r2SCAN predicts that Mg₄Zn₃In in P4/mmm, No. 123 has a density of 4.514 g/cm³, a mean distance to the nearest neighbour of 2.902 Å, a lattice constant a of 4.330 Å, a lattice constant c of 8.009 Å and a mean distance from the Zn site to its first shell of neighbours of 3.010 Å.
PET-MAD-S 1.6 (machine-learned potential) gives La₂RhZnC in P4/mmm, No. 123 a shear modulus (Hill average) of 32.91 GPa, a Young's modulus (Hill average) of 88.05 GPa, an elastic constant C11 of 158.4 GPa, an elastic constant C12 of 38.34 GPa, an elastic constant C13 of 41.75 GPa and an elastic constant C33 of 278.6 GPa.
HSE06 predicts that HfZr2TiO8 in Cmm2 has a computed smallest direct gap of 4.368 eV.
r2SCAN gives Zr₆CuP₂ in P6̄2m, No. 189 a volume of 18.9 Å³ per atom.
r2SCAN gives Sn₂Sb₂Te₂Se₃ in Cm, No. 8 a mean distance from Se to its 4 nearest neighbours of 2.959 Å and a mean distance from Te to its 4 nearest neighbours of 3.060 Å.
PET-MAD-S 1.6 (machine-learned potential) gives Pt₇In in Fm3̄m, No. 225 a longitudinal speed of sound in a polycrystal of 3.702 km/s, a transverse speed of sound in a polycrystal of 1.546 km/s and an elastic Debye temperature of 207.8 K.
PBEsol gives RhSn₂ in Fm3̄m, No. 225 a density of states within about 0.2 eV of the Fermi level of 0.386 states/eV per atom, a mean Fermi velocity of 8.418 10⁵ m/s, a shear modulus (Hill average) of 34.20 GPa, a Young's modulus (Hill average) of 93.33 GPa, an elastic constant C11 of 164.9 GPa and an elastic constant C12 of 89.60 GPa.
PBEsol predicts that Ir₂ZnGa in P4/mmm, No. 123 has a volume of 13.5 Å³ per atom.
rMS-RPBEl predicts that SrMg₅Sb₄ in P3̄m1, No. 164 has an energy of formation of -0.56 eV per atom.
PET-OMat-S (machine-learned potential) gives NbRh2Al3 in P4/mmm (-2% biaxial strain in the (001) plane) a lowest optical phonon at the zone centre (negative if imaginary) of 108.1 cm⁻¹.
HSEsol gives CdAlSiN3 in P21 (+3% biaxial strain in the (100) plane) (remark: without LO-TO splitting) a top optical phonon of 890 cm⁻¹.
MACE-MPA-0 (machine-learned potential) predicts that MoFe4 in I4/m has a lowest optical phonon at the zone centre (negative if imaginary) of 150.9 cm⁻¹.